Computed values

GaOF in P41212; r2SCAN; bulk modulus B0: 93 GPa
SrPb2Bi in P4/mmm; r2SCAN+rVV10; bulk modulus B0: 43 GPa
Cu16Zn7NiSn8Se24S8 in P1; r2SCAN; bulk modulus B0: 67 GPa
Ni20Sn3B6 in Fm-3m; r2SCAN; bulk modulus B0: 230 GPa
PbGeS3 in P21/c; r2SCAN+rVV10; bulk modulus B0: 27 GPa
Lu3InN2 in P63/mmc; r2SCAN; bulk modulus B0: 121 GPa
Ta2VIr in Fm-3m; r2SCAN; bulk modulus B0: 257 GPa
Fe19Si12O48 in P-1; r2SCAN+U; bulk modulus B0: 134 GPa
Ba4NiRe2O12 in R3m; r2SCAN; bulk modulus B0: 93 GPa
Ca6AuIn2 in P42/mnm; r2SCAN; bulk modulus B0: 31 GPa
La2YO3 in C2/m; r2SCAN+rVV10; bulk modulus B0: 126 GPa
BaPd2Cd3 in P6/mmm; r2SCAN+rVV10; bulk modulus B0: 72 GPa